First-principles data

With DFT (r2SCAN), we obtain for Nb3Co2Rh (Cm, no. 8) a D(E) averaged from about 0.4 eV below to about 0.4 eV above E_F of 1.011 states/eV per atom and an enthalpy of mixing ΔH_mix from the P2/m end members NbRh and NbCo of 20.39 meV atom⁻¹.